Compound & Space group & Case & Method & Remark & Defect formation energy [eV] \\
\hline
tetragonal Pd$_{2}$PtHf & P4/mmm, tetragonal & neutral hafnium-on-platinum antisite defect, 32-atom host supercell, chemical potentials taken from the elemental phases & optPBE-vdW & doubtful: it includes the strain energy of another functional's geometry & 2.88 \\